Computed values

## β-Si3N4(0001) with 6.0 OH and 6.0 NH per nm², surface N atom (bonded to 2 H and 2 Si; donating an H bond to F, donating 2 H bonds to O; 1.3 Å below the adsorbate-free surface's top heavy atom) beside intact adsorbed MoF6, coverage 0.67 per nm²
r²SCAN+rVV10 results
remark: the surface is metastable, as it has a lower form; a bond of the surface opens
smallest bond length d(N–H): 1.03 angstrom
d_max(N–H): 1.04 angstrom
smallest bond length d(N–Si): 1.82 angstrom
d_max(N–Si): 1.83 angstrom
shortest H···O distance as hydrogen-bond donor: 1.87 angstrom
d(H···F) of the donated H-bond: 2.18 angstrom

## gaseous SbF5, name: antimony pentafluoride
G0W0@ωB97X-D3(BJ)//ωB97X-D3(BJ) results
BE of occupied level 1 (levels counted from the highest, degeneracies grouped): 15.8 eV

## amorphous indium gallium zinc oxide with an atomic ratio of In:Ga:Zn = 1:2:1, In atom (bonded to 4 O; to 6 O without the defect; 3.22 Å from the defect) at interstitial H (charge -1; as H on metal; nearest metals Zn at 1.6 Å, Ga at 1.8 Å, Ga at 2.6 Å, Ga at 3.2 Å and In at 3.2 Å)
DFT-r2SCAN results
remark: such values missed their lab check, which had only other elements; a learned potential made the glass; usually not the lowest form at this charge; includes a lasting rearrangement of the glass
indium-115 quadrupolar coupling C_Q: 198 MHz
quadrupolar asymmetry parameter ηQ: 0.31

## Ti(N(CH3)2)3Cp adsorbed on Si-terminated C54-TiSi2(111) precovered with 13.2 H per nm², surface cell area 1.82 nm²
rev-vdW-DF2 results
remark: the search may have missed a lower arrangement of the layer; may include a further rebuilding of the surface
maximum Ti-N bond length within the adsorbate: 1.94 angstrom
maximum C-N bond length within the adsorbate: 1.46 angstrom
maximum Ti-C bond length within the adsorbate: 2.46 angstrom
adsorbate C–C bond length: 1.42 angstrom

## hydroxylated bixbyite In2O3(111), with 3.4 bridging OH per nm², O atom (in CHO2; bonded to C, and to In of the surface; one of 2 alike) of the adsorbed product of the step OH* + HCOOH → O2CH* + H2O, coverage 0.56 per nm²
HSE06 ΔSCF on r²SCAN+rVV10 geometries results
remark: not checked against measurements; the product may have lower forms
chemical shift ΔEb of the oxygen 1s binding energy relative to oxygen bonded to carbon in HCOOH vapour: -2.53 eV

## IrSi (space group #62), silicon-site tin (Sn_Si)
RPBE on r²SCAN geometries results
remark: not checked against measurements
defect formation energy of dissolved Sn, chemical potentials fixed by bulk Sn and bulk Si: 1.43 eV

## P solute atom at the [1-10]-axis Σ3 symmetric tilt CSL boundary on the (112) plane of bcc W, one impurity atom per 0.74 nm²
DFT-PBEsol results
remark: only its sign in r2SCAN was checked against measurements
Rice-Wang change in work of separation per solute atom, solute at its most stable site on either fracture surface (negative if embrittling): -2.83 eV

## Se-doped 4H-SiC (P6₃mc, 1.3×10²¹ cm⁻³, 2.78% of Si sites substituted), periodic supercell, dopant charge state q = 0, k site next to 4 C, undoped r2SCAN cell parameters, site point group 3m, SOC not included
HSE06 on r²SCAN geometries results
remark: not checked against measurements
calculated bandgap of the undoped material: 3.137 eV

## elementary step AlClI2* → AlClI* + I* on the Al/Cu-terminated η2-CuAl(001) surface, with cell axes ordered b < c < a
harmonic transition-state theory on r²SCAN+rVV10//rev-vdW-DF2 results
remark: the same calculation in rev-vdW-DF2 missed its lab check on barriers
log10(kf/s⁻¹) at 200 °C: 8.0
log10(kf/s⁻¹) at 300 °C: 8.8
log10(kf/s⁻¹) at 400 °C: 9.4
common logarithm of the rate constant of the back reaction in s⁻¹ per site, at 300 °C and unit coverages: 9.2
log10 of the reaction probability per gas-surface collision at 300 °C: 0.0

## Ga2O3 in the amorphous phase, O atom (bonded to 3 Ga; 2.59 Å from the defect) at interstitial H (charge -1; as a hydroxyl; nearest metals Ga at 2.4 Å, Ga at 2.6 Å, Ga at 2.8 Å, Ga at 2.8 Å and Ga at 2.9 Å)
DFT-r2SCAN results
remark: such values missed their lab check; a learned potential made the glass; metals trap two of the electrons
oxygen-17 quadrupolar coupling C_Q: 5.62 MHz
quadrupolar asymmetry parameter ηQ: 0.14

## polar orthorhombic (Pca21) Hf0.75Zr0.25O2 with Si on 6.25% of the cation sites, stress-free, one quasi-random Hf23Zr7Si2O64 cell, lowest unconstrained path found for polarization reversal in 32 formula units
HSE06 on r²SCAN+rVV10 geometries results
calculated band-gap energy (at the transition state): 5.97 eV

## unpassivated germanium (100) in the p(2×2) tilted-dimer structure, N atom (in C6H18N3Sn; bonded to 2 C and Sn) of the adsorbed product of the step Sn(NMe2)4 → Sn(NMe2)3* + NMe2*, 0.78 nm⁻² coverage
PBEsol ΔSCF on r²SCAN+rVV10 geometries results
remark: its lab check passed, but had no case like this; the product may have lower forms
N 1s BE (vs. E_vac of the adsorbate-free surface, one-point calibration to experiment): 403.41 eV

## WC (space group #187), F randomly substituted for C, 6% of C sites, equivalent to 2.9 per 100 total lattice sites
DFT-PBEsol results
density of states at the Fermi level: 0.26 states/(eV atom)

## A-type La2O3, hydrogen-silicon pair (H_i–Si_La), charge +1, spin 1/2, about C1 symmetry, nucleus: O with 4 La at 2.32 to 2.43 Å, 4.6 Å from the atom with the most spin
r²SCAN on HSE06 geometries results
remark: this charge is never the stable one; probably depends on the cell's size; in a test radical the isotropic part was over 25% off the all-electron value
¹⁷O isotropic hyperfine coupling constant: -4.60 MHz
anisotropic ¹⁷O hyperfine coupling constant b (A∥ = a + 2b): -4.21 MHz

## hydroxylated, reconstructed tetragonal SrTiO3(001) with a SrO termination, twofold Sr-bridging OH and lattice OH, following replacement of 6.6 OH per nm² by F, 1.21 nm² surface cell
r²SCAN+rVV10 results
remark: from a provisional projection
initial-state average ICOHP of the back bonds to O left unbroken, for surface Ti that gains 1 added F neighbors: -4.83 eV
mean ICOHP of the intact Ti–O back bonds after modification, for surface Ti bonded to 1 added F: -4.90 eV

## a 2-atom Co cluster on Si(100)-(2×1), with one OH and one H on each dimer, and every OH on the same side of the row, lowest form found, including any reaction with the surface
r²SCAN+rVV10 results
remark: this method missed its lab check; an atom lies within the surface; it reacts with the surface, and a lower structure may well be missing; the reference is hcp Co, though this method puts fcc lower
energy per atom above the bulk-metal reference: 1.44 eV